First-principles data

GAM predicts that the neutral Ba vacancy in BaRuCoO5 [C2/c] (32-atom cell, from the pure elements) (remark: doubtful: it includes the strain energy of another functional's geometry) has an E_f of 5.84 eV.

HSE06 gives a neutral Pt-on-Mg antisite in MgZr2Pt [P4mm] (32-atom cell, from the pure elements) (remark: doubtful: it includes the strain energy of another functional's geometry) an E_f of -1.48 eV.

HSE06 gives the neutral Nb vacancy (site 2 of 3) in Nb7Rh [R-3m] (32-atom cell, Rh-rich) (remark: doubtful: it includes the strain energy of another functional's geometry) an E_f of 2.58 eV.

BLYP predicts that a neutral Hf vacancy in HfSeH2 [R3m] (32-atom cell, from the pure elements) (remark: doubtful: it includes the strain energy of another functional's geometry) has an E_f of 5.47 eV.

r2SCAN predicts that the neutral Pt vacancy in ZrMnPt2 [P4/mmm] (32-atom cell, from the pure elements) has an E_f of 2.68 eV.

HSE06 predicts that a neutral Ru vacancy (site 1 of 4) in Ru6CoCuAl8 [P4/mmm] (32-atom cell, from the pure elements) (remark: doubtful: it includes the strain energy of another functional's geometry) has an E_f of 1.60 eV.

r2SCAN predicts that a neutral Pt vacancy (next to 4 Pt and 8 Ti) in Ti5Pt3 [Cmmm] (32-atom cell, Pt-rich) has an E_f of 3.39 eV.

r2SCAN predicts that a neutral Ga self-interstitial in Y8GaAl2 [P-1] (33-atom cell, from the pure elements) has an E_f of -0.68 eV.